Crystal	Symmetry	Case	Functional	Remark	Substitution energy E_sub [eV]
Cd4ZnS4Se	Imm2	Hg substituting for Cd (site 4 of 4), 1 in 12	PBEsol	-	0.91
LaZn2Al2	I4/mmm	Ge_Al, 1 in 10	AM05	doubtful: it includes the strain energy of another functional's geometry	-0.10